C [Fd-3m], Sn on C's site next to interstitial C, in its lowest form at each charge; r²SCAN (remark: depends on the cell's size); ΔV_rel (q = -1, EF = EV): 27.7 Å3; relaxation volume in charge state -1 with the Fermi level at the conduction band minimum: 26.9 Å3; (dE_f/dε_∥)_min over orientations, (001) biaxial strain, tension positive, q = -1, EF = E_VBM: -1611 meV/%; maximum dE_f/dε over defect orientations for biaxial tensile strain in the (001) plane, q = -1, EF at the VBM: -958 meV/%; lowest slope of formation energy vs. tensile strain among defect orientations, uniaxial stress along [110], charge -1, Fermi level at the valence band maximum: -868 meV/%; max. dE_f/dε over orientations (uniaxial stress ∥ [110], tensile ε > 0, q = -1, EF = E_VBM): -418 meV/%
TiSi2(001) (Strukturbericht C54, clean surface), F atom (bonded to Ti; one of 2 alike) of intact adsorbed TiF4, areal coverage of 0.64 per square nanometer; r2SCAN ΔSCF on r2SCAN+rVV10 geometries (remark: its lab check passed, but had no case like this; the thin slab distorts; the surface is metastable, as it has a lower form); binding energy of the F 1s photoemission line (zero at the Fermi level, calibrated using one measured line): 683.95 eV
CH3 adsorbed on the Mo(110) surface precovered with 6.2 × 10^14 I atoms/cm², periodic surface cell of 1.12 square nanometres; optB88-vdW//rev-vdW-DF2 (remark: the same calculation in rev-vdW-DF2 missed its lab check on clean surfaces); adsorption energy, with more negative values meaning stronger binding: -1.92 eV; change in E_ads with respect to the pristine surface (positive = less strongly bound): 0.66 eV
PH3 on clean Au(111), molecular adsorbate, areal density 0.86 nm⁻²; rev-vdW-DF2 (remark: the real surface's reconstruction is left out); d_min(P_ads-Au_surf): 2.38 Å
hexagonal niobium disilicide [P6_222], Ir substituting for Nb, chemical potentials bounded by the elemental phases or spontaneous vacancy formation, competing compounds not considered; optB86b-vdW on r2SCAN geometries (remark: not checked against measurements); defect formation energy of dissolved Ir, Nb-rich chemical potentials, bulk Ir reference: 1.22 eV; defect formation energy of dissolved Ir, Si-rich chemical potentials, bulk Ir reference: -0.38 eV
OH-terminated α-cristobalite SiO2(101) with 4.9 single Si-OH groups per nm², band of the bend of CH bonded to two O (the lower in wavenumber of 2 such; one mode per cell) at the reacting site after the step O-HfCl3* + HCOOH → O-HfCl2(O2CH)* + HCl (earlier: HfCl4 binds at O-H and loses Cl as HCl), slab model with a cell area of 1.6 nm²; r2SCAN+rVV10 (remark: not checked against measurements; the product may have lower forms); IR intensity per cell with the field normal to the surface: 0.0 km/mol
surface reaction MoBr(a) → Mo(a) + Br(a) over Si-terminated Mo3Si(110) precovered by Si at 14.8 per nm², periodic surface cell of 1.35 square nanometres; rev-vdW-DF2 (remark: this method puts whole depositions too far uphill; the surface itself rearranges; the layer has a lower arrangement that the search missed); reaction energy with each species adsorbed separately: 0.83 eV
Na and In co-doped wurtzite ZnO (8.33% and 8.33% of cation sites, respectively), cell relaxed to zero stress, single Zn40Na4In4O48 SQS, all units switched together via the layered hexagonal phase; r2SCAN+rVV10; mean displacement of the anion sublattice relative to the cation sublattice: 1.175 Å; Z* of an anion averaged over its travel: -2.01 e
silicon, complex of a substitutional Zn dopant and a substitutional S dopant, charge +1, spin 1/2, about Cs symmetry, nucleus: Zn with 3 Si at 2.34 to 2.41 Å and 1 S at 2.59 Å, part of the defect, 2.41 Å from the atom with the most spin; r2SCAN on HSE06 geometries (remark: probably depends on the cell's size; the sign means little, as η is near 1); quadrupole coupling constant of ⁶⁷Zn: -36.1 MHz
single Pt atom adsorbed on monolayer 1T-SnS2; rev-vdW-DF2 (remark: the same calculation in r2SCAN+rVV10 missed its lab check on barriers); Ea for hopping along the fast-diffusion direction: 1.677 eV
F loss from WOF4* to give WOF3* and F* on the Si-terminated (112) facet of tetragonal-phase WSi2 already covered by 14.5 F adatoms per nm², periodic surface cell of 1.24 square nanometres; harmonic transition-state theory on RPBE//rev-vdW-DF2 (remark: the layer has a lower arrangement that the search missed; the surface itself rearranges; the layer rearranges into a higher form than its reference, and a lower one may exist; may include a further rebuilding of the surface; may be too fast, as any rise to the separated fragments isn't counted); decadic logarithm of the reactive sticking coefficient at 300 °C in the absence of blocking by the layer: -30.2
tetragonal P4mm PbTiO3(001) ferroelectric capacitor with Al(001) electrodes under short-circuit boundary conditions, 16 cation planes thick, ending in TiO2 below and PbO above, fcc Al strained to fit the film, abrupt single-domain model, polarized toward the top interface, planes counted from the interface that the polarization points away from; r2SCAN+rVV10 (remark: not checked against measurements); Bader charge averaged over the cations in cation plane 7: 2.28 e; Bader charge averaged over the cations in cation plane 8: 1.42 e; Bader charge averaged over the cations in cation plane 9: 2.28 e; Bader charge averaged over the cations in cation plane 10: 1.42 e; Bader charge averaged over the cations in cation plane 11: 2.28 e; Bader charge averaged over the cations in cation plane 12: 1.42 e
Mo substituting for W in an isolated 2H-WS2 monolayer biaxially stretched by 2%; r2SCAN+rVV10; thermodynamically stable charge state with the Fermi level at mid-gap: 0.00 e
in-plane migration of the N interstitial along the Σ5 (310)[001] symmetric tilt boundary of CsCl-structure RhAl; RPBE (remark: not checked against measurements); energy change on moving the defect from bulk RhAl to the boundary (negative if energetically favourable): -2.44 eV
baddeleyite-type hafnium oxide, complex of Y substituting for Hf and Si substituting for Hf, charge 0, spin 1/2, about C1 symmetry, nucleus: Hf with 7 O at 2.02 to 2.32 Å, 2.12 Å from the atom with the most spin; HSE (remark: a lower, rearranged state exists; the isotropic part lacks core polarization); ¹⁷⁷Hf HFC principal value Aii (lowest in magnitude): -8.44 MHz; ¹⁷⁷Hf principal hyperfine coupling constant (middle by magnitude): -10.2 MHz; largest-magnitude principal value of the ¹⁷⁷Hf hyperfine tensor: -10.8 MHz
amorphous-phase In2O3, O atom (of a hydroxyl; neighbours In at 2.21 Å (which has 5 O), In at 2.30 Å (5 O), In at 2.37 Å (6 O); H at 0.988 Å; 0.99 Å from the defect) at interstitial H (charge -1; as a hydroxyl; nearest metals In at 2.3 Å, In at 2.6 Å, In at 2.7 Å, In at 2.9 Å and In at 3.0 Å); LAK ΔSCF on r2SCAN geometries (remark: a learned potential made the glass; metals trap two of the electrons, and in HSE06 such forms are almost never as stable as charge +1; includes a lasting rearrangement of the glass; without the cell's charged background, about 0.2 eV higher per unit of positive charge); ΔEB(O 1s) with respect to the pristine-film O average: 1.42 eV
CH2C(O)CHC(O)O adsorbate on Rh(100); optB88-vdW//rev-vdW-DF2 (remark: the same calculation in rev-vdW-DF2 missed its lab check); formation energy w.r.t. CH4(g) + H2O(g) + H2(g): 3.72 eV
the reaction SiH2I2* → SiHI2* + H* on Si-terminated TaSi2(10-12) precovered with 7.9 CH3 per nm², 1.53 nm² cell; harmonic transition-state theory on RPBE//rev-vdW-DF2 (remark: the surface itself rearranges; an adsorbed state may be short-lived; it may split as it lands; the layer has a lower arrangement that the search missed; the saddle is mainly another motion than the bond's breaking; the reactant is unbound in this method, so this means little); 200 °C forward rate constant, log10(k/s⁻¹): -2.3; 300 °C forward rate constant, log10(k/s⁻¹): 0.3; 400 °C forward rate constant, log10(k/s⁻¹): 2.1
amorphous 1:4:1 indium-gallium-zinc oxide, O atom (bonded to 2 Ga and 1 Zn; 2.64 Å from the defect) at an O vacancy holding one H (charge +1; as H on metal; the missing O was bonded to 2 Ga and 1 Zn; nearest metals Ga at 1.7 Å, Ga at 2.2 Å, Zn at 2.7 Å, Ga at 2.9 Å and Ga at 3.5 Å); LAK on r2SCAN geometries (remark: such values missed their lab check; a learned potential made the glass); NQCC C_Q for ¹⁷O: 5.06 MHz
the sixth transition state in the aqueous cleavage of the Si-N bond of Si(OSiH3)(NH2)2-NHSiH3 (a cluster model of silicon oxynitride) by two HF, 3 further explicit waters, etchant at 1 mol/L, its parts already together, associative path; at this point: Si-N breaks; B3LYP-D4/C-PCM; Si(central)–N(leaving) bond length: 2.849 Å; absolute value of the imaginary frequency: 62 cm-1
shorted thin-film capacitor of wurtzite-structured Ga0.67Sc0.33N(0001) with V-terminated VN(111) as top and bottom electrodes, 8 cation monolayers, zigzag-chain minority-cation order, rs-VN epitaxially strained to the film, single-domain state; RPBE on r2SCAN+rVV10 geometries (remark: not checked against measurements; an interface reacted; rough, as the potential in the film isn't linear); internal electric field along the film normal (positive along the polarization): 0.1 MV/cm
HZO [Pc], complex of Sc substituting for Hf and C substituting for O, polar orthorhombic phase, Hf and Zr in alternate (001) planes, charge +2, spin 1/2, on the O site with 1 Hf and 2 Zr at a mean 2.11 Å, about C1 symmetry, nucleus: Zr with 6 O at 2.02 to 2.35 Å and 1 C at 2.22 Å, 2.22 Å from the atom with the most spin; DD-PBE0 on HSE06 geometries (remark: the isotropic part is numerically unsure by about 3 MHz; the isotropic part lacks core polarization); ⁹¹Zr isotropic hyperfine coupling constant: 1.86 MHz
zinc-blende GaAs [F-43m], As on Ga's site next to C on As's site, charge +1, C3v symmetry, local vibrational mode: the highest of 2, 2-fold degenerate; PBEsol at r2SCAN's lattice; harmonic vibrational frequency (64-site supercell, single k-point): 517 cm-1
amorphous oxide of In and Ga in the atomic ratio 1:5, Ga atom (bonded to 4 O; 3.36 Å from the defect) at an O vacancy (charge 0; the missing O was bonded to 3 Ga; nearest metals Ga at 1.4 Å, Ga at 1.8 Å, Ga at 2.2 Å, Ga at 3.4 Å and Ga at 3.4 Å); LAK on r2SCAN geometries (remark: such values missed their lab check; a learned potential made the glass); ⁷¹Ga NMR quadrupolar coupling parameter C_Q: 24.8 MHz